DFT results

Formula	Space group	Case	Functional	Result
MoFe<sub>2</sub>B<sub>4</sub> (001) surface	Immm	d<sub>slab</sub> = 12.5 Å	DFT (PBEsol)	mean distance to the closest neighbouring atom 1.938 Å; vertical distance between the film's topmost and bottommost nuclei 10.82 Å; minimum distance between any two atoms 1.779 Å
ordered SrMg<sub>0.5</sub>Zn<sub>0.5</sub> (110) surface	Fm-3m	d<sub>slab</sub> = 11.2 Å	DFT (r2SCAN)	mean distance to the closest neighbouring atom 3.293 Å; vertical distance between the film's topmost and bottommost nuclei 8.782 Å; minimum distance between any two atoms 3.184 Å
BaIrRhB<sub>2</sub> (100) surface	I-4m2	d<sub>slab</sub> = 7.8 Å	DFT (r2SCAN)	mean distance to the closest neighbouring atom 2.240 Å; vertical distance between the film's topmost and bottommost nuclei 6.510 Å; minimum distance between any two atoms 1.992 Å
La4YSn3	I4/mcm	(101) surface, 11.1 Å film	DFT (r2SCAN)	mean distance to the closest neighbouring atom 3.207 Å; vertical distance between the film's topmost and bottommost nuclei 9.737 Å; minimum distance between any two atoms 3.043 Å
Ni<sub>8</sub>P (101) surface	I4/mmm	d<sub>slab</sub> = 9.4 Å	DFT (PBEsol)	mean distance to the closest neighbouring atom 2.336 Å; vertical distance between the film's topmost and bottommost nuclei 8.162 Å; minimum distance between any two atoms 2.238 Å
MnCo<sub>4</sub>Pd (110) surface	P2/m	d<sub>slab</sub> = 8.9 Å	DFT (PBEsol)	mean distance to the closest neighbouring atom 2.397 Å; vertical distance between the film's topmost and bottommost nuclei 7.581 Å; minimum distance between any two atoms 2.298 Å
Ti<sub>2</sub>Co<sub>3</sub>Si (10-10) surface	P6<sub>3</sub>/mmc	d<sub>slab</sub> = 8.3 Å	DFT (r2SCAN)	mean distance to the closest neighbouring atom 2.396 Å; vertical distance between the film's topmost and bottommost nuclei 7.070 Å; minimum distance between any two atoms 2.264 Å
TaW (311) surface	Fd-3m	d<sub>slab</sub> = 5.8 Å	DFT (r2SCAN)	mean distance to the closest neighbouring atom 2.634 Å; vertical distance between the film's topmost and bottommost nuclei 5.053 Å; minimum distance between any two atoms 2.499 Å
Ru<sub>3</sub>GeSi<sub>2</sub> (110) surface	P4/mmm	d<sub>slab</sub> = 8.3 Å	DFT (r2SCAN)	mean distance to the closest neighbouring atom 2.488 Å; vertical distance between the film's topmost and bottommost nuclei 6.780 Å; minimum distance between any two atoms 2.430 Å
BaPt<sub>4</sub>In<sub>6</sub> (001) surface	I-42m	d<sub>slab</sub> = 5.0 Å	DFT (r2SCAN)	mean distance to the closest neighbouring atom 2.729 Å; vertical distance between the film's topmost and bottommost nuclei 4.232 Å; minimum distance between any two atoms 2.666 Å
ZrPbO<sub>4</sub> (110) surface	I4<sub>1</sub>md	d<sub>slab</sub> = 4.9 Å	hybrid DFT (HSE06)	mean distance to the closest neighbouring atom 2.005 Å; vertical distance between the film's topmost and bottommost nuclei 4.542 Å; minimum distance between any two atoms 1.944 Å
RhPt<sub>2</sub>Bi<sub>4</sub>	-	film with its surfaces parallel to the (001) planes, approximately 12 Å thick, indexed in the ordered unit cell, with Sb on the outermost Bi sites	DFT (PBEsol)	mean distance to the closest neighbouring atom 2.654 Å; vertical height h between the lowest and highest atoms 11.02 Å; nearest-neighbor distance between a substituted site and the rest of the film 2.559 Å
CaIr<sub>2</sub>SiGe (100) surface	P4/nmm	d<sub>slab</sub> = 6.2 Å	DFT (r2SCAN)	mean distance to the closest neighbouring atom 2.526 Å; vertical distance between the film's topmost and bottommost nuclei 4.343 Å; minimum distance between any two atoms 2.348 Å
RuZn<sub>2</sub>Si	-	film with its surfaces parallel to the (10-10) planes, approximately 10 Å thick, indexed in the ordered unit cell, with Co on the outermost Ru sites	DFT (PBEsol)	mean distance to the closest neighbouring atom 2.354 Å; vertical height h between the lowest and highest atoms 8.693 Å; nearest-neighbor distance between a substituted site and the rest of the film 2.176 Å
Mn<sub>2</sub>Fe<sub>3</sub>Co<sub>2</sub>	-	film with its surfaces parallel to the (110) planes, approximately 11 Å thick, indexed in the ordered unit cell, with Pd on the outermost Co sites	DFT (PBEsol)	mean distance to the closest neighbouring atom 2.362 Å; vertical height h between the lowest and highest atoms 11.20 Å; nearest-neighbor distance between a substituted site and the rest of the film 2.500 Å
MoVSe<sub>2</sub>Te<sub>2</sub>	Pm	atomically thin sheet, 1L	r²SCAN+rVV10	mean distance to the closest neighbouring atom 2.571 Å; vertical height h between the lowest and highest atoms 3.417 Å; unit-cell edge length a 3.427 Å; b-axis lattice constant 5.994 Å